Computed values

| crystal | system | functional | remark | Si 2p binding energy shift with respect to the same atom without the defect [eV] |
|---|---|---|---|---|
| SiO2 on Si(110) | Si atom (bonded to 1 O at 1.62 Å and 3 Si at 2.33 to 2.34 Å; bonded to the added O; 9.0 Å into the Si from the interface) at interstitial O (charge 0; 7.9 Å into the Si from the interface) in a stack | HSE06 ΔSCF | atoms' shifts narrowly missed their lab check; one small model of the interface; the frozen core made Si's shifts 12% too large in test molecules | 0.57 |